First-principles data

| formula | symmetry | system | method | remark | result |
|---|---|---|---|---|---|
| wurtzite aluminium nitride | P6<sub>3</sub>mc | pair made of a N vacancy and Al-site Si, charge -1, spin 1/2, about Cs symmetry, nucleus: N with 4 Al at 1.86 to 1.93 Å, 3.52 Å from the atom with the most spin, mean of 2 alike | DD-PBE0 on HSE06 geometries | - | isotropic ¹⁴N hyperfine coupling a 26.2 MHz; axial ¹⁴N hyperfine coupling b (A∥ = a + 2b) 2.36 MHz; quadrupole coupling eQVzz/h of ¹⁴N -0.23 MHz; net spin on the atom (in its Voronoi cell) 0.056 electrons |
| heavily Tl-doped diamond (Fd-3m, doping concentration 2.8 × 10²¹ cm⁻³, 1.56% of C lattice sites) | - | periodically repeated neutral dopants, lattice constants fixed at the undoped r2SCAN values, no SOC | HSE06 on r2SCAN geometries | not checked against measurements; the valence band edge is ill-defined | calculated mean energy of the lowest majority-spin impurity band in the gap (above the valence band edge) 0.44 eV; calculated bottom of the lowest majority-spin impurity band in the gap (above the valence band edge) 0.18 eV; calculated top of the lowest majority-spin impurity band in the gap (above the valence band edge) 1.22 eV; filling of the lowest majority-spin impurity band in the gap 100 %; share on Tl of the lowest majority-spin impurity band in the gap 27 %; share on Tl's neighbors of the lowest majority-spin impurity band in the gap 38 % |
| HfZrO4 | Pc | Ta on Hf's site, polar orthorhombic phase, Hf and Zr in alternate (001) planes, charge -1, spin 1, about C1 symmetry, nucleus: O with 2 Zr at 2.03 to 2.17 Å and 1 Hf at 2.10 Å, 3.57 Å from the atom with the most spin | r2SCAN on HSE06 geometries | - | quadrupole coupling eQVzz/h of ¹⁷O 1.32 MHz; net spin on the atom (in its Voronoi cell) 0.026 electrons |
| magnesium monoxide (MgO) | Fm-3m | pair made of O-site N and O-site N, charge +3, spin 1/2, about C2v symmetry, nucleus: O with 6 Mg at 1.91 to 2.18 Å, 3.03 Å from the atom with the most spin, mean of 2 alike | PBEsol on HSE06 geometries | - | isotropic ¹⁷O hyperfine coupling a -1.67 MHz; axial ¹⁷O hyperfine coupling b (A∥ = a + 2b) -1.25 MHz; quadrupole coupling eQVzz/h of ¹⁷O -0.61 MHz; net spin on the atom (in its Voronoi cell) 0.007 electrons |
| amorphous In-Ga-Zn-O (In:Ga:Zn = 1:1:4) | - | In atom (bonded to 5 O; 3.03 Å from the defect) at an O vacancy holding one H (charge +1; as H on metal; the missing O was bonded to 1 In and 2 Zn; nearest metals Zn at 1.7 Å, Zn at 1.7 Å, Zn at 2.8 Å, In at 3.0 Å and In at 3.3 Å) | LAK on r2SCAN geometries | such values missed their lab check, which had only other elements; a learned potential made the glass; includes a lasting rearrangement of the glass | quadrupole coupling C_Q of ¹¹⁵In 227 MHz |
| amorphous In-Ga-Zn-O (In:Ga:Zn = 1:2:1) | - | O atom (bonded to 1 In and 2 Ga; 3.76 Å from the defect) at interstitial H (charge +1; as a hydroxyl; nearest metals Ga at 2.4 Å, Zn at 2.6 Å, Ga at 2.7 Å, Ga at 3.3 Å and In at 3.4 Å) | LAK on r2SCAN geometries | such values missed their lab check; a learned potential made the glass | quadrupole coupling C_Q of ¹⁷O 5.56 MHz |
| zinc blende gallium monoarsenide | F-43m | pair made of Ga-site Mg and a Ga-on-As antisite, lowest-energy configuration for each charge state | HSE06 | - | relaxation volume (charge +3, Fermi level at the valence band top) 24.0 Å³; relaxation volume (charge +3, Fermi level at the conduction band bottom) 80.3 Å³; slope of the formation energy with tensile biaxial strain in the (001) plane (charge +3, Fermi level at the valence band top) -124 meV/%; slope of the formation energy with tensile strain under uniaxial stress along [110] (charge +3, Fermi level at the valence band top, minimum over orientations) -62 meV/%; slope of the formation energy with tensile strain under uniaxial stress along [110] (charge +3, Fermi level at the valence band top, maximum over orientations) -60 meV/% |
| Be and Zr co-doped wurtzite GaN (25% and 25% of cation sites, respectively) | - | no applied stress, one SQS realization with cell contents Ga<sub>24</sub>Be<sub>12</sub>Zr<sub>12</sub>N<sub>48</sub> | r2SCAN+rVV10 | not checked against measurements | longitudinal sound speed along c at open circuit 7.16 km/s |
| monoclinic hafnium dioxide | P2<sub>1</sub>/c | pair made of O-site S and Hf-site Al, charge 0, spin 1/2, on the O site with 3 Hf at a mean 2.08 Å, about C1 symmetry, nucleus: O with 1 Al at 2.09 Å, 2 Hf at 2.10 to 2.11 Å and 1 S at 2.28 Å, 2.28 Å from the atom with the most spin | PBEsol on HSE06 geometries | this charge is never the stable one | isotropic ¹⁷O hyperfine coupling a -52.0 MHz; axial ¹⁷O hyperfine coupling b (A∥ = a + 2b) -47.8 MHz; quadrupole coupling eQVzz/h of ¹⁷O -3.71 MHz; net spin on the atom (in its Voronoi cell) 0.301 electrons |
| amorphous In-Ga-Zn oxide (In:Ga:Zn = 5:1:6) | - | Zn atom (neighbours O at 1.92, 1.94 and 1.97 Å; H at 1.86 Å; nearest metal Zn at 2.95 Å; 1.86 Å from the defect) at an O vacancy holding one H (charge 0; as H on metal; the missing O was bonded to 2 In and 2 Zn; nearest metals In at 1.6 Å, In at 2.1 Å, Zn at 2.3 Å, Zn at 3.1 Å and Zn at 3.5 Å) | r²SCAN | not checked against measurements; a learned potential made the glass; it may ionize in a larger cell; the isotropic part lacks core polarization; this form is never the stable one in HSE06 | isotropic ⁶⁷Zn hyperfine coupling 24.3 MHz; principal ⁶⁷Zn hyperfine value (smallest in size) 21.6 MHz; principal ⁶⁷Zn hyperfine value (middle in size) 22.1 MHz; principal ⁶⁷Zn hyperfine value (largest in size) 29.4 MHz |
| interstitial H in amorphous In-Ta oxide (In:Ta = 5:1) | - | charge -1, as a hydroxyl whose O is bonded to In at 2.10 Å, In at 2.10 Å, with the next O 1.82 Å from H | r²SCAN | a learned potential made the glass; this method's wavenumbers just missed their lab check | harmonic O-H stretch wavenumber 3301 cm-1; O-H bond length 0.985 Å; Bader charge of H 0.63 e |
| Ir3Ta | Pm-3m | cleavage on the (100) plane, L12 structure, cut between atomic planes 1.95 Å apart, with Ir and Ta outermost on one side and Ir on the other | r²SCAN | - | rigid separation energy (at a rigid opening of 1.4 Å) 5.479 J/m²; rigid separation energy (at a rigid opening of 1.9 Å) 6.521 J/m²; rigid separation energy (at a rigid opening of 2.6 Å) 7.131 J/m²; rigid separation energy (at a rigid opening of 3.6 Å) 7.381 J/m²; rigid separation energy (rigidly separated, far apart) 7.445 J/m² |
| amorphous In-Ga-Zn oxide (In:Ga:Zn = 2:1:2) | - | O atom (bonded to 3 In and 1 Ga; 3.45 Å from the defect) at interstitial H (charge +1; as a hydroxyl; nearest metals In at 2.5 Å, In at 2.5 Å, In at 2.7 Å, Zn at 3.0 Å and In at 3.3 Å) | LAK on r2SCAN geometries | such values missed their lab check; a learned potential made the glass | quadrupole coupling C_Q of ¹⁷O 1.28 MHz |
| the reaction CCH2CHCCCHCHC* → CH2CHCCCHCHC* + C* on Ir(100) | - | - | harmonic transition-state theory on r2SCAN+rVV10//rev-vdW-DF2 | the same calculation in rev-vdW-DF2 missed its lab check on barriers | log10 of the forward rate constant in s⁻¹ (200 °C) -4.7; log10 of the forward rate constant in s⁻¹ (300 °C) -1.6; log10 of the forward rate constant in s⁻¹ (400 °C) 0.6; log10 of the backward rate constant in s⁻¹ (300 °C, per site at unit coverages) -6.2 |
| amorphous InGaZnO<sub>4</sub> surface with 6.9 OH groups per nm² | - | band of the Al-C stretch of CH3 bonded to Al (mixed with the skeletal bend at Al bonded to C and three O; rock of CH3 bonded to Al; one mode per cell) at the reacting site before the step O-AlMe(OiPr)* + H2O → O-Al(OH)(OiPr)* + CH4 (earlier: AlMe2(OiPr) monomer binds at O-H and loses Me as CH4), lateral cell size 1.2 nm² | r2SCAN+rVV10 | not checked against measurements; one small patch, and a learned potential made the glass | infrared intensity (per cell, field normal to the surface) 24 km/mol |
| the reaction CH2CHCH2* → CH2CHCH* + H* on N/Ti-terminated TiN(100) | - | - | r2SCAN+rVV10//rev-vdW-DF2 | the same calculation in rev-vdW-DF2 missed its lab check | activation barrier from the adsorbed reactant 1.95 eV |
| gaseous Nb(SiMe3)F4 | - | name: tetrafluoro(trimethylsilyl)niobium | binary-encounter-Bethe (BEB) theory on G0W0 levels//ωB97X-D3(BJ) | not checked against measurements | total electron-impact ionization cross section at 10 eV 0.0860 Å²; total electron-impact ionization cross section at 12 eV 0.487 Å²; total electron-impact ionization cross section at 15 eV 1.72 Å²; total electron-impact ionization cross section at 20 eV 6.14 Å²; total electron-impact ionization cross section at 30 eV 13.0 Å²; total electron-impact ionization cross section at 50 eV 19.0 Å² |
| 4-layer InSe stack in AbbA BccB CaaC BccB stacking order | - | stacking order: bottom → top, anions: uppercase | optB86b-vdW | not checked against measurements; sensitive to the choice of valence shells | interlayer binding energy (per interface) 18.84 meV/Å² |
| alpha-quartz silicon(IV) oxide | P3<sub>2</sub>21 | pair made of Si-site Zr and O-site S, lowest-energy configuration for each charge state | HSE06 | not checked against measurements | relaxation volume (charge 0) 45.3 Å³; slope of the formation energy with tensile biaxial strain in the (001) plane (charge 0) -173 meV/%; slope of the formation energy with tensile strain under uniaxial stress along [100] (charge 0, minimum over orientations) -121 meV/%; slope of the formation energy with tensile strain under uniaxial stress along [100] (charge 0, maximum over orientations) -13 meV/% |
| N,H-codoped monoclinic HfO<sub>2</sub> (P21/c) with N on 3.12% and H on 3.12% of anion sites | - | Hf<sub>32</sub>O<sub>60</sub>N<sub>2</sub>H<sub>2</sub> supercell, cell shape and volume relaxed to zero stress | r2SCAN+rVV10 | - | effective coordination number of Hf 6.7; mean bond length of Hf 2.126 Å; effective coordination number of O 3.4; mean bond length of O 2.126 Å; effective coordination number of N 4.0; mean bond length of N 2.133 Å |
| La atom inserted into amorphous ZrSiO<sub>4</sub> | - | charge +2, Fermi level at the gap centre, ⟨lowest-energy site⟩ averaged over the simulation cells | PBEsol on r2SCAN geometries | not checked against measurements; a learned potential made the glass; charge or spin leaves the guest in some cells | solution energy (against bulk La) -4.35 eV; solution energy (against a free La atom) -9.09 eV |
| silicon nitride wet-etch step in which water, aided by H<sub>3</sub>PO<sub>4</sub>, cleaves the Si-N bond of the model cluster Si(NH<sub>2</sub>)<sub>3</sub>-N(SiH<sub>3</sub>)<sub>2</sub> in aqueous solution | - | associative pathway, 3 additional explicit waters, etchant concentration 1 mol/L | ωB97M-V/SMD//B3LYP-D4 | this method missed its lab check | electronic energy of the fourth transition state relative to the separated reactants (Si-O forms) -98.3 kJ/mol; electronic energy of the fourth intermediate relative to the separated reactants (adduct) -139.9 kJ/mol; electronic energy of the fifth intermediate relative to the separated reactants (adduct) -173.6 kJ/mol; electronic energy of the sixth transition state relative to the separated reactants (H transfer) -132.1 kJ/mol |
| CdI2-type hafnium(IV) sulfide | - | S-site B | DD-RSH-CAM | - | distance from the B atom to its nearest neighbour, S (charge +5) 1.82 Å; displacement of the B atom from the lattice site (charge +5) 2.90 Å; distance from the B atom to its nearest neighbour, S (charge +3) 1.93 Å; displacement of the B atom from the lattice site (charge +3) 2.30 Å; distance from the B atom to its nearest neighbour, S (charge +1) 1.92 Å; displacement of the B atom from the lattice site (charge +1) 1.97 Å |
| Hf<sub>0.5</sub>Zr<sub>0.5</sub>O<sub>2</sub>/SiO<sub>2</sub> (IL)/Si(001) | - | O atom (bonded to 1 Zr at 2.07 Å and 2 Hf at 2.17 to 2.19 Å; 4.1 Å from the defect's centre; 4.3 Å into the amorphous Hf0.5Zr0.5O2 from the SiO2/Hf0.5Zr0.5O2 interface nearest the channel's upper face) at interstitial H (charge -1; 4.7 Å into the amorphous Hf0.5Zr0.5O2 from the SiO2/Hf0.5Zr0.5O2 interface nearest the channel's lower face) in a stack | HSE06 ΔSCF | atoms' shifts narrowly missed their lab check; one small model of the interface; includes this model's interface dipole | core-level O 1s binding-energy shift (relative to the mean line inside the amorphous SiO2 on the channel's upper face without the defect) -1.88 eV |